Calculated properties

HSE06 band edges on the r2SCAN+rVV10 line-up predicts that a w-Al0.67Sc0.33N(0001) capacitor (Al(111) electrodes, shorted, V = 0) (8 cation planes thick, ordered alloy with zigzag chains of the rarer cation, fcc Al strained to fit the film, abrupt single-domain model, with 1 N removed and 1 O added for each outermost cation at its top interface, polarized away from the top interface) (remark: this method missed its lab check) has an electron barrier (interface that the polarization points away from) of 0.96 eV, an electron barrier (interface that the polarization points toward) of 1.49 eV, a hole barrier (interface that the polarization points away from) of 3.36 eV and a hole barrier (interface that the polarization points toward) of 2.83 eV.
RPBE on r2SCAN+rVV10 geometries predicts that a shorted capacitor of wurtzite AlN (0001) between Nb-ended NbN(111) electrodes (8 cation planes thick, rock-salt NbN strained to fit the film, abrupt single-domain model) (remark: the same calculation in HSE06 missed its lab check; an electrode reconstructed) has an electron barrier (interface that the polarization points away from) of 2.39 eV, an electron barrier (interface that the polarization points toward) of 1.92 eV, a hole barrier (interface that the polarization points away from) of 1.93 eV and a hole barrier (interface that the polarization points toward) of 2.40 eV.
LDA on r2SCAN+rVV10 geometries gives tetragonal (P4mm) BaTiO3(001) sandwiched between RuO2-terminated SrRuO3(001) electrodes under short-circuit conditions (17 cation planes thick, ending in BaO, cubic perovskite SrRuO3 strained to fit the film, abrupt single-domain model, with Sr in place of all the outermost cations at its top interface, polarized away from the top interface) (remark: the same calculation in HSE06 missed its lab check; sensitive to spin; a band edge may be pinned at the Fermi level) an electron barrier (interface that the polarization points away from) of 0.80 eV, an electron barrier (interface that the polarization points toward) of 0.08 eV, a hole barrier (interface that the polarization points away from) of 0.95 eV and a hole barrier (interface that the polarization points toward) of 1.68 eV.
r2SCAN+rVV10 gives a shorted capacitor of polar (Pca21) HfO2 (001) between Ta-ended TaC(111) electrodes (8 cation planes thick, rock-salt TaC strained to fit the film, abrupt single-domain model, polarization counted from cubic fluorite) (remark: the same calculation in HSE06 missed its lab check) an electron barrier (interface that the polarization points away from) of 1.39 eV, an electron barrier (interface that the polarization points toward) of 2.01 eV, a hole barrier (interface that the polarization points away from) of 3.61 eV and a hole barrier (interface that the polarization points toward) of 2.99 eV.
r2SCAN+rVV10 gives (100)-oriented t-Hf0.5Zr0.5O2 (P42/nmc) between two tungsten (110) electrodes shorted together (8 cation planes thick, ordered alloy, clamped to the polar phase's lattice, pseudocubic indices, fourfold axis in the plane along the polar phase's long axis, bcc W strained to fit the film, abrupt single-domain model) (remark: the same calculation in HSE06 missed its lab check) an electron barrier (mean of both interfaces) of 1.15 eV and a hole barrier (mean of both interfaces) of 3.70 eV.
HSE06 band edges on the r2SCAN+rVV10 line-up gives (001)-oriented polar orthorhombic Hf0.5Zr0.5O2 (space group Pca2_1) between short-circuited (110)-oriented molybdenum electrodes (8 cation planes thick, ordered alloy, bcc Mo strained to fit the film, single domain, polarization counted from cubic fluorite, with Si in place of all the outermost cations at its top interface, polarized away from the top interface) (remark: this method missed its lab check) an electron barrier (interface that the polarization points away from) of 1.92 eV, an electron barrier (interface that the polarization points toward) of 1.90 eV, a hole barrier (interface that the polarization points away from) of 3.89 eV and a hole barrier (interface that the polarization points toward) of 3.91 eV.
TASK on r2SCAN+rVV10 geometries gives a w-Al0.67Sc0.33N(0001) capacitor (Pt(111) electrodes, shorted, V = 0) (8 cation planes thick, ordered alloy with zigzag chains of the rarer cation, fcc Pt strained to fit the film, abrupt single-domain model, with 2/3 N added for each outermost cation at its top interface, polarized toward the top interface) (remark: the same calculation in HSE06 missed its lab check) an electron barrier (interface that the polarization points away from) of 2.30 eV, an electron barrier (interface that the polarization points toward) of 2.72 eV, a hole barrier (interface that the polarization points away from) of 1.65 eV and a hole barrier (interface that the polarization points toward) of 1.22 eV.
RPBE on r2SCAN+rVV10 geometries gives a shorted capacitor of tetragonal (P4mm) PbTiO3 (001) between Pt(001) electrodes (17 cation planes thick, ending in TiO2, fcc Pt strained to fit the film, abrupt single-domain model, with Nb in place of all the outermost cations at its top interface, polarized toward the top interface) (remark: the same calculation in HSE06 missed its lab check) an electron barrier (interface that the polarization points away from) of 0.76 eV, an electron barrier (interface that the polarization points toward) of 0.60 eV, a hole barrier (interface that the polarization points away from) of 1.02 eV and a hole barrier (interface that the polarization points toward) of 1.18 eV.
LDA on r2SCAN+rVV10 geometries predicts that (111)-oriented polar orthorhombic Hf0.5Zr0.5O2 (space group Pca2_1) between short-circuited (0001)-oriented ruthenium electrodes (6 cation planes thick, ordered alloy, hcp Ru strained to fit the film, abrupt single-domain model, polarization counted from cubic fluorite, with 1/2 O removed and 1/2 F added for each outermost cation at its top interface, polarized away from the top interface) (remark: the same calculation in HSE06 missed its lab check) has an electron barrier (interface that the polarization points away from) of 1.29 eV, an electron barrier (interface that the polarization points toward) of 1.70 eV, a hole barrier (interface that the polarization points away from) of 2.66 eV and a hole barrier (interface that the polarization points toward) of 2.25 eV.
r2SCAN+rVV10 gives a zero-bias (short-circuit) wurtzite Al0.67Sc0.33N(0001) capacitor with two SrO-terminated SrNbO3(001) contacts (8 cation planes thick, ordered alloy with zigzag chains of the rarer cation, cubic perovskite SrNbO3 strained to fit the film, abrupt single-domain model) (remark: the same calculation in HSE06 missed its lab check; an electrode reconstructed; carriers spilled into the film in r2SCAN+rVV10, so barriers and fields reflect a pinned band edge, not the interface) an electron barrier (interface that the polarization points away from) of 1.39 eV, an electron barrier (interface that the polarization points toward) of -0.99 eV, a hole barrier (interface that the polarization points away from) of 1.02 eV and a hole barrier (interface that the polarization points toward) of 3.40 eV.
RPBE on r2SCAN+rVV10 geometries gives the Ir(001)/P4mm-BaTiO3(001)/Ir(001) junction in short circuit (16 cation planes thick, ending in TiO2 below and BaO above, fcc Ir strained to fit the film, abrupt single-domain model, polarized toward the top interface) (remark: the same calculation in HSE06 missed its lab check) an electron barrier (interface that the polarization points away from) of 0.34 eV, an electron barrier (interface that the polarization points toward) of 0.81 eV, a hole barrier (interface that the polarization points away from) of 1.57 eV and a hole barrier (interface that the polarization points toward) of 1.10 eV.
spin-polarized r2SCAN+rVV10 on geometries relaxed without spin predicts that tetragonal (P4mm) BaTiO3(001) sandwiched between SrO-terminated SrMoO3(001) electrodes under short-circuit conditions (17 cation layers, TiO2-terminated, cubic perovskite SrMoO3 strained to match the film, abrupt interfaces, single domain) (remark: the same calculation in HSE06 missed its lab check; carriers spilled into the film in r2SCAN+rVV10, so barriers and fields reflect a pinned band edge, not the interface) has an electron barrier (interface that the polarization points away from) of 0.14 eV, an electron barrier (interface that the polarization points toward) of -0.28 eV, a hole barrier (interface that the polarization points away from) of 2.07 eV and a hole barrier (interface that the polarization points toward) of 2.49 eV.
LDA on r2SCAN+rVV10 geometries predicts that a shorted capacitor of wurtzite Al0.67Sc0.33N (0001) on Pt(111) and under Al(111) (8 cation planes thick, ordered alloy with zigzag chains of the rarer cation, fcc Pt and fcc Al strained to fit the film, abrupt single-domain model, polarized away from the top interface) (remark: the same calculation in HSE06 missed its lab check; an electrode reconstructed) has an electron barrier (interface that the polarization points away from) of 0.79 eV, an electron barrier (interface that the polarization points toward) of 1.88 eV, a hole barrier (interface that the polarization points away from) of 2.14 eV and a hole barrier (interface that the polarization points toward) of 1.05 eV.